Pt6CuSb [Fm-3m] by rev-vdW-DF2 (remark: doubtful: the average over energy may be far from the value at the Fermi level itself, and can even change the other way) → electronic DOS in a window of about ±0.2 eV centered on the Fermi energy 0.740 states/eV per atom
ZnY2ScN [P4/mmm] by r2SCAN meta-GGA → electronic DOS in a window of about ±0.2 eV centered on the Fermi energy 0.627 states/eV per atom, direction-averaged Drude plasma frequency 2.125 eV, bare in-plane plasma frequency ω_p,ab 1.963 eV, free-carrier plasma energy in the c direction 2.417 eV, bulk resistivity × MFP, directional mean 25.02 10⁻¹⁶ Ω m², basal-plane ρλ 29.29 10⁻¹⁶ Ω m²